Crystal & Theory & Remark & n-SBH [eV] & p-SBH [eV] \\
\hline
tetragonal ZnSnP2(110) contacted by hexagonal Tc(0001), fit 2 & r2SCAN+rVV10 with HSE06 band edges & this method failed a lab check: a barrier's change between two metals on one substrate & 0.667 & 1.05 \\
tetragonal CsAuCl3(001) contacted by NaCl-type LaBi(100) & r2SCAN+rVV10 with HSE06 band edges & this method failed a lab check: a barrier's change between two metals on one substrate & 0.0765 & 0.763 \\